clean Si(001)-(2×1) surface, band of the wag of SiH2 bonded to C and Si (mixed with the rock of CH3 bonded to Si; one mode per cell) at the reacting site after the step SiH3CH3(g) → SiH2CH3* + H* (at the two atoms of one dimer (bare Si and bare Si)), 2.4 nm² cell; GGA-PBEsol (remark: the product may have lower forms); vibrational frequency in the harmonic approximation 639 cm-1
hydroxylated α-cristobalite SiO₂(101) (single silanols, 4.9 OH/nm²), band of the torsion of NH2 bonded to Hf (mixed with the motion of the slab's own bonds; one mode per cell) at the reacting site after the step O-HfCl3* + NH3 → O-HfCl2(NH2)* + HCl (earlier: HfCl4 binds at O-H and loses Cl as HCl), 1.6 nm² cell; r2SCAN+rVV10 (remark: such values missed their lab check in r2SCAN+rVV10; the product may have lower forms; less sure, as it couples to atoms that were held); vibrational frequency in the harmonic approximation 437 cm-1
NH₂/NH-terminated β-Si₃N₄(0001) (6.0 NH₂ nm⁻², 6.0 NH nm⁻²), band of the bend of NH bonded to two Si (the 2nd highest in wavenumber of 4 such; one mode per cell) at the reacting site before the step N-HfCl3* + NH3 → N-HfCl2(NH2)* + HCl (earlier: HfCl4 binds at N-H and loses Cl as HCl), 1.5 nm² cell; rev-vdW-DF2 (remark: such values missed their lab check in r2SCAN+rVV10); vibrational frequency in the harmonic approximation 1140 cm-1
4H-carborundum, vacancy-H pair (Va_C–Hᵢ), 4H polytype, charge +1, Cs symmetry, local vibrational mode: the only one, mainly a stretch of Si-H; PBEsol at r2SCAN's lattice (remark: may depend on the cell's size and k-points; rough, as the stretch pulls hard on its neighbours); vibrational frequency in the harmonic approximation 1637 cm-1